[SCAN] hcp Zn (space group P63/mmc), at 5 GPa (remark: doubtful): average Fermi velocity = 15.49 10⁵ m/s